Computed values

Crystal & Symmetry & System & Functional & Remark & Result \\
\hline
AgZn$_{2}$InTe$_{4}$ & I$\bar{4}$2m & Pb$_\text{In}$, substitution level 1/4 & HSE06 & - & theoretical HOMO-LUMO energy gap ΔE$_{HL}$ 0.000 eV \\
barium metatantalate & C2/m & Mo$_\text{Ta}$, substitution level 1/12 & r2SCAN & - & theoretical HOMO-LUMO energy gap ΔE$_{HL}$ 0.897 eV \\
K8BC7 & C222 & close pair & r2SCAN & - & theoretical HOMO-LUMO energy gap ΔE$_{HL}$ 0.810 eV \\
Pt$_{7}$SbS$_{8}$ & P1 & middle dopant pair & HSE06 & - & theoretical HOMO-LUMO energy gap ΔE$_{HL}$ 0.000 eV \\
Ga$_{7}$P$_{2}$As$_{4}$Sb & Cm & - & LDA & - & theoretical HOMO-LUMO energy gap ΔE$_{HL}$ 0.000 eV \\
Cd$_{7}$HgS$_{6}$Te$_{2}$ & P3m1 & - & LDA & - & theoretical HOMO-LUMO energy gap ΔE$_{HL}$ 0.000 eV \\
diamond-cubic Ge & Fd-3m & - & rev-vdW-DF2 & - & theoretical HOMO-LUMO energy gap ΔE$_{HL}$ 0.000 eV \\
HfSn3S3Se5 & P3m1 & neutral Sn-on-Se antisite (site 3 of 5), 36-atom cell & rVV10 & - & theoretical HOMO-LUMO energy gap ΔE$_{HL}$ 0.000 eV \\
B20 RuGe & - & Sn$_\text{Ge}$, 12.5% Sn doping & N12 & - & theoretical HOMO-LUMO energy gap ΔE$_{HL}$ 0.103 eV \\
half-Heusler lithium zinc arsenide & - & neutral As$_\text{i}$, supercell size: 48 atoms & DD-r2SCANH & - & theoretical HOMO-LUMO energy gap ΔE$_{HL}$ 0.567 eV; net spin magnetic moment per cell 1 μB; largest local spin magnetic moment μ$_{spin}$ 0.192 μB \\
RbKFe$_{2}$Se$_{4}$ & C2 & Sb$_\text{Se}$ (5-fold site), substitution level 1/16 & HSE06 & - & theoretical HOMO-LUMO energy gap ΔE$_{HL}$ 0.942 eV; net spin magnetic moment per cell 1 μB; largest local spin magnetic moment μ$_{spin}$ 3.735 μB \\
ZrSnPt2S8 & P3m1 & neutral Li interstitial, 36-atom cell & rev-vdW-DF2 & - & theoretical HOMO-LUMO energy gap ΔE$_{HL}$ 0.000 eV \\
nickel(II) stannate & R3c & Cu$_\text{Ni}$, substitution level 1/8 & HSE12s & - & theoretical HOMO-LUMO energy gap ΔE$_{HL}$ 3.118 eV; net spin magnetic moment per cell 1 μB; largest local spin magnetic moment μ$_{spin}$ 1.764 μB \\
SrCaAg$_{2}$As$_{2}$ & P$\bar{3}$m1 & neutral Ag$_\text{As}$, supercell size: 24 atoms & PBEsol & - & theoretical HOMO-LUMO energy gap ΔE$_{HL}$ 0.000 eV \\
Ba$_{3}$Tm$_{2}$O$_{5}$Cl$_{2}$ & I4/mmm & - & HISS & - & theoretical HOMO-LUMO energy gap ΔE$_{HL}$ 5.721 eV; largest local spin magnetic moment μ$_{spin}$ 1.958 μB \\
InSiTe$_{3}$ & P$\bar{3}$1m & Bi$_\text{Te}$, substitution level 1/18 & LDA & - & theoretical HOMO-LUMO energy gap ΔE$_{HL}$ 0.000 eV \\
W$_{4}$Se$_{5}$Te$_{3}$ & P3m1 & - & vdW-DF-C09 & - & theoretical HOMO-LUMO energy gap ΔE$_{HL}$ 0.000 eV \\
frankdicksonite (barium difluoride) & - & neutral H$_\text{i}$, supercell size: 24 atoms & LDA & - & theoretical HOMO-LUMO energy gap ΔE$_{HL}$ 2.388 eV \\
Cu3PSe4 & Pmn21 & - & LDA & - & theoretical HOMO-LUMO energy gap ΔE$_{HL}$ 0.061 eV \\
CaSn$_{3}$S$_{4}$ & Cmmm & - & r2SCAN & - & theoretical HOMO-LUMO energy gap ΔE$_{HL}$ 0.000 eV \\
Hg4Zn3Te7 & Cm & - & r2SCAN & - & theoretical HOMO-LUMO energy gap ΔE$_{HL}$ 0.092 eV \\
delafossite copper(I) gallium oxide & - & Rh$_\text{Cu}$, 7.69% Rh doping & ωB97X & - & theoretical HOMO-LUMO energy gap ΔE$_{HL}$ 6.357 eV \\
In3AlAs2Sb2 & Cm & Si substituting for Sb (site 1 of 4), 1 in 8 & PBEsol & - & theoretical HOMO-LUMO energy gap ΔE$_{HL}$ 0.000 eV \\
silver tetracyanoborate & P$\bar{4}$3m & Ti$_\text{Ag}$, substitution level 1/4 & HSE06 & doubtful: the run may have ended in a false, metastable or unconverged electronic or spin state & theoretical HOMO-LUMO energy gap ΔE$_{HL}$ 0.353 eV \\